crystal & symmetry & system & functional & change of the net moment by a vacancy [μB] \\
\hline
CaSnO3 & Pnma & neutral O vacancy & DFT-r2SCAN & 0.00 \\
BaPb3O4 & P-62c & neutral O vacancy & r2SCAN+rVV10 & 0.00 \\
SrIrO3 & Cmcm, No. 63 & neutral O-site vacancy & DFT-r2SCAN & 0.51 \\
YScO3 & Pnma, No. 62 & neutral Sc-site vacancy & DFT-r2SCAN & 1 \\